Simulation summary

[PBEsol] monoclinic Sr2CaMgC4O12 in Pm: reciprocal of the direction-averaged inverse hole effective mass = 2.756 m₀
[r2SCAN+D4] monoclinic In3GaSe3S in Cm: reciprocal of the direction-averaged inverse hole effective mass = 0.296 m₀
[PBEsol] rhombohedral Cs4SnTe3S in R3m: reciprocal of the direction-averaged inverse hole effective mass = 1.686 m₀, energy of mixing ΔE_mix (reference states: Cs4SnS4 and Cs4SnTe4, both in space group P-43m) = 12.38 meV/atom
[optB88-vdW] 1T-HfS2 in P-3m1, two-dimensional crystal, 3 layers: reciprocal of the direction-averaged inverse hole effective mass = 0.283 m₀
[PBE] monoclinic Pb6SSe2Te3 in C2/m (remark: doubtful): reciprocal of the direction-averaged inverse hole effective mass = 0.108 m₀
[PBEsol] Ruddlesden–Popper Li2SrNb2O7 in Cmcm (remark: doubtful): reciprocal of the direction-averaged inverse hole effective mass = 2.428 m₀
[PBE] rhombohedral scandium aluminum oxide (ScAl3O6) in R3 (remark: doubtful): reciprocal of the direction-averaged inverse hole effective mass = 1.035 m₀
[PBEsol+D3] BiTeI in P63mc, sheet, 4 layers: reciprocal of the direction-averaged inverse hole effective mass = 0.943 m₀
[RPBE] monoclinic cesium rubidium oxide (Cs3RbO4) in C2: reciprocal of the direction-averaged inverse hole effective mass = 2.528 m₀, highest phonon frequency at q = 0 for the cell used in the calculation = 739.0 cm^-1, energy of mixing ΔE_mix (reference states: CsO and RbO, both in space group Immm) = 3.617 meV/atom
[PBEsol] monoclinic magnesium zinc cadmium oxide (MgZnCdO3) in Cm: reciprocal of the direction-averaged inverse hole effective mass = 0.549 m₀, energy of mixing ΔE_mix (reference states: MgZn2O3 and MgCd2O3, both in space group Cm) = 0.944 meV/atom
[PBEsol+D3] monoclinic Sn2SSe3 in Cm, two-dimensional crystal, 1 layer: reciprocal of the direction-averaged inverse hole effective mass = 0.386 m₀
[PBE] orthorhombic yttrium scandium aluminum nitride (YSc3AlN5) in Imm2 (remark: doubtful: the gap is so narrow that the bands may be inverted): reciprocal of the direction-averaged inverse hole effective mass = 0.374 m₀
[LAK] cubic Sr4Se3S in Pm-3m: reciprocal of the direction-averaged inverse hole effective mass = 0.525 m₀, energy of mixing ΔE_mix (reference states: SrSe and SrS, both in space group Fm-3m) = 11.50 meV/atom
[PBE+D3] monoclinic GaAl3As2SbP in Pm: reciprocal of the direction-averaged inverse hole effective mass = 0.170 m₀, highest phonon frequency at q = 0 for the cell used in the calculation = 385.6 cm^-1, energy of mixing ΔE_mix (reference states: GaAl3As2Sb2 and GaAl3As2P2, both in space group Pm) = 14.88 meV/atom
[PBE] monoclinic Sn2PbGeSi4O16 in Cm: reciprocal of the direction-averaged inverse hole effective mass = 1.572 m₀
[PBE] rhombohedral Y3TlZnAs3P in R3m: reciprocal of the direction-averaged inverse hole effective mass = 0.796 m₀, energy of mixing ΔE_mix (reference states: Y3TlZnP4 and Y3TlZnAs4, both in space group P-43m) = -0.279 meV/atom
[PBEsol] cubic CsKAgInCl6 in F-43m (remark: doubtful): reciprocal of the direction-averaged inverse hole effective mass = 0.603 m₀
[PBEsol] AlInGa2Zn2O8 in C2/m (remark: doubtful): reciprocal of the direction-averaged inverse hole effective mass = 2.367 m₀
[LDA] LiCaH3 in Pm-3m: reciprocal of the direction-averaged inverse hole effective mass = 0.226 m₀, highest phonon frequency at q = 0 for the cell used in the calculation = 1414 cm^-1
[GLLB-SC] Ga4TeSe2S in P2/m: reciprocal of the direction-averaged inverse hole effective mass = 0.292 m₀
[PBEsol] ZnCdSe2O6 in P21/c: reciprocal of the direction-averaged inverse hole effective mass = 2.399 m₀, energy of mixing ΔE_mix (reference states: CdSeO3 and ZnSeO3, both in space group Pnma) = 1.870 meV/atom
[PBE] monoclinic GaAl3B2As6 in Cm: reciprocal of the direction-averaged inverse hole effective mass = 0.203 m₀
[optB86b-vdW] monoclinic Sc2GeSiO7 in Cm (remark: doubtful): reciprocal of the direction-averaged inverse hole effective mass = 2.862 m₀
[PBE+D3(BJ)] HfZrCl8 in P2 (remark: doubtful): reciprocal of the direction-averaged inverse hole effective mass = 2.027 m₀
[PBEsol] cubic CsKAgSbCl6 in F-43m: reciprocal of the direction-averaged inverse hole effective mass = 0.412 m₀
[PBE] monoclinic Cs2Ag4Cl4IBr in Pm (remark: doubtful): reciprocal of the direction-averaged inverse hole effective mass = 2.031 m₀
[PBEsol] InGaSeTe in R3m, sheet, 1 layer: reciprocal of the direction-averaged inverse hole effective mass = 3.308 m₀
[PBEsol] rhombohedral lutetium gallium oxide (LuGaO3) in R3c (remark: doubtful): reciprocal of the direction-averaged inverse hole effective mass = 7.274 m₀
[PBEsol] monoclinic yttrium scandium aluminum nitride (YSc2AlN4) in Cm (remark: doubtful: the gap is so narrow that the bands may be inverted): reciprocal of the direction-averaged inverse hole effective mass = 0.466 m₀
[PBEsol] orthorhombic Ge3Si5 in Amm2 (remark: doubtful: the gap is so narrow that the bands may be inverted): reciprocal of the direction-averaged inverse hole effective mass = 0.157 m₀
[PBEsol] monoclinic InGa5P3As3 in Cm: reciprocal of the direction-averaged inverse hole effective mass = 0.148 m₀, energy of mixing ΔE_mix (reference states: In2PAs and Ga2PAs, both in space group Cm) = 13.67 meV/atom
[r²SCAN] CaTe2 in Pa-3: reciprocal of the direction-averaged inverse hole effective mass = 0.964 m₀